Simulation summary

We ran r2SCAN on a rhenium substitutional on calcium in titanite-type CaGe2O5 (space group C2/c, monoclinic) (16.7% Re) and found that its net spin moment of the cell is 3.074 μB.

When a neutral sulfur monovacancy in CoCs2S2F (space group P-3m1, trigonal) (24-atom cell) is calculated with PBEsol (remark: doubtful: the moment doesn't fit the electron count, so bands are partly filled on this k-mesh), the net spin moment of the cell is 0.999 μB and the largest spin moment on one atom is 0.280 μB.

We ran WC on a vanadium substitutional on zinc in spinel zinc gallate (space group Fd-3m, cubic) (1 in 4) (remark: doubtful: the moment doesn't fit the electron count, so bands are partly filled on this k-mesh) and found that its net spin moment of the cell is 2.708 μB and its largest spin moment on one atom is 2.337 μB.

We ran LDA on an oxygen substitutional on phosphorus (site 3 of 3) in Al3Ga4P7 (space group R3, rhombohedral) (1 in 21) (remark: doubtful) and found that its net spin moment of the cell is 0.000 μB and its largest spin moment on one atom is 0.000 μB.

We ran SOGGA11 on a bismuth substitutional on calcium in potassium calcium chloride (KCaCl3) (space group Cmcm, orthorhombic) (1 in 6) and found that its net spin moment of the cell is 0.999 μB and its largest spin moment on one atom is 0.405 μB.

We ran PBEsol on a strontium substitutional on lutetium in lutetium stannate (Lu2Sn2O7) (space group Fd-3m, cubic) (1 in 8) (remark: doubtful: the moment doesn't fit the electron count, so bands are partly filled on this k-mesh) and found that its net spin moment of the cell is 0.573 μB and its largest spin moment on one atom is 0.029 μB.

When a rhenium substitutional on magnesium in chalcopyrite magnesium silicon phosphide (25% Re) is calculated with r2SCAN (remark: doubtful), the net spin moment of the cell is 0.417 μB and the largest spin moment on one atom is 0.156 μB.

When a scandium substitutional on magnesium in MoMgN2 (space group P63/mmc, hexagonal) (12.5% Sc) is calculated with r2SCAN (remark: doubtful: the moment doesn't fit the electron count, so bands are partly filled on this k-mesh), the net spin moment of the cell is 0.876 μB and the largest spin moment on one atom is 0.092 μB.

We ran r2SCAN on neutral interstitial hydrogen in Bi2AgRuO6 (space group R3, rhombohedral) (30-atom cell) and found that its net spin moment of the cell is 8 μB and its largest spin moment on one atom is 1.590 μB.

When an antimony substitutional on chromium in CrMo2W (space group F-43m, cubic) (1 in 8) is calculated with r2SCAN (remark: doubtful), the net spin moment of the cell is 0.989 μB and the largest spin moment on one atom is 0.695 μB.

When a nitrogen substitutional on oxygen (next to 1 Ge, 1 Hf and 1 Si) in HfGeSi2O8 (space group Cmm2, orthorhombic) (1 in 16) is calculated with PBEsol, the net spin moment of the cell is 1 μB and the largest spin moment on one atom is 0.539 μB.

We ran PBEsol on C substituting for Se in zinc-blende CdSe (space group F-43m) (1 in 16) (remark: doubtful: the moment doesn't fit the electron count, so bands are partly filled on this k-mesh) and found that its net spin moment of the cell is 0.889 μB and its largest spin moment on one atom is 0.305 μB.